Compound	Space group	Case	Theory	Remark	Result
MgGeP<sub>2</sub>	I-42d, #122	aluminum on the germanium site	r2SCAN with HSE06 band edges	-	(0/-) CTL above the VBM 0.05 eV; (0/-) CTL below the CBM 2.06 eV
BeO	P4<sub>2</sub>/mnm, #136	(110)-oriented surface, terminated by half a layer of Be<sub>2</sub>O<sub>2</sub> over Be	DFT-r2SCAN	-	position of filled surface states above the valence band edge 0.29 eV; surface LUMO depth below the bulk conduction band minimum 1.54 eV; direction-averaged surface stress (tensile positive) -0.7 N/m
orthorhombic Sr<sub>2</sub>Si	Pnma, #62	nickel on the strontium site, Wyckoff 4c, x = 0.15, y = 0.25, z = 0.58, in the chemical potential limit that most favors the defect	r2SCAN with HSE06 band edges	further charges may be stable	formation energy (E<sub>F</sub> = E<sub>g</sub>/2) 2.43 eV
TaN	P-6m2	He migration by the interstitial mechanism, WC-type	DFT-r2SCAN	-	migration barrier height along [0 0 1] 1.13 eV; migration barrier ΔE<sub>m</sub> in all three dimensions (upper limit) 2.53 eV